We ran r2SCAN+SOC on the (010) surface of Mo1 Ta2 W4 (Cm) (t_film = 4.5 Å) and found that its near-Fermi-level density of states (DOS, window half-width ≈ 0.2 eV) is 0.984 states/eV per atom. When a neutral Y vacancy (site 2 of 2) in LaY3Te4 (Cmmm) (32-atom cell, from the pure elements) is calculated with PBEsol, the formation enthalpy is 0.64 eV. We ran LDA on Ge incorporated on the As sublattice (Ge_As) (site 2 of 2) in As4 In7 P3 (R3) (1 out of 8) (remark: doubtful: it includes the strain energy of another functional's geometry) and found that its substitution energy E_sub is 1.22 eV. We ran mTASK on the (100) surface of BaAg3Sn (I4mm) (5.0 Å film) and found that its vacuum work function is 2.57 eV. When the (010) surface of Ge3 Pt6 Si1 (Amm2) (t_film = 7.0 Å) is calculated with r2SCAN+SOC, the vacuum work function is 4.95 eV. When a neutral Ca-site vacancy (V_Ca) in Ca1 Mg2 S3 (Immm) (30-atom cell, chemical potentials of the pure elements) is calculated with SCAN+rVV10 (remark: doubtful: it includes the strain energy of another functional's geometry), the formation enthalpy is 7.67 eV. We ran PBEsol on the (100) surface of Ir1 O4 Ta1 (C2/m) (t_film = 5.9 Å) and found that its E_vac − E_CBM is 5.39 eV. When a neutral Co-site vacancy (V_Co) in Co1 Pd6 Zn1 (P4/mmm) (32 atoms per supercell) is calculated with r2SCAN+rVV10, the near-Fermi-level density of states (DOS, window half-width ≈ 0.4 eV) is 0.896 states/eV per atom, the spin polarization near EF is -21.02 %, the cell spin magnetic moment is 11.08 μ_B and the largest single-site spin moment (m_max) is 2.310 μ_B. We ran LDA on CsLiTeCl6 (P312) and found that its computed band-gap energy is 3.00 eV. When YPt3P (I4mm) is calculated with PET-OMAD-S (machine-learned potential), the C44 is 56.32 GPa, the Voigt-Reuss-Hill Poisson ratio ν_VRH is 0.353, the polycrystalline longitudinal elastic wave velocity vl is 4.316 km s⁻¹, the speed of sound (shear waves, polycrystal) is 2.056 km s⁻¹ and the ΘD (elastic) is 267.5 K. When a neutral Hf self-interstitial (Hf_i) in Hf1 Pd1 Zr2 (P4/mmm) (32 atoms per supercell) is calculated with HSE06, the near-Fermi-level density of states (DOS, window half-width ≈ 0.4 eV) is 0.752 states/eV per atom. We ran PET-OMat-S (machine-learned potential) on Cu1 Ni2 Ru2 (I4/mmm) and found that its bulk modulus is 214 GPa.